r2SCAN meta-GGA predicts that Sc3Ru2Ga (110) (P4/mmm, tetragonal) (9.1 Å thick) has a surface energy per unit area of 1.9 J/m2. HSE06 hybrid DFT predicts that PtSbAs (001) (P213, cubic) (9.3 Å thick) (remark: doubtful: it includes the strain energy of another functional's geometry) has a surface energy per unit area of 1.0 J/m2. HSE06 hybrid DFT predicts that FeCoNi3 (100) (I4mm, tetragonal) (7.4 Å thick) (remark: doubtful: it includes the strain energy of another functional's geometry) has a surface energy per unit area of 1.8 J/m2. MACE-MPA-0 (machine-learned potential) predicts that Cr2MoVN4 (11-20) (P-6m2, hexagonal) (6.9 Å thick) has a surface energy per unit area of 2.0 J/m2.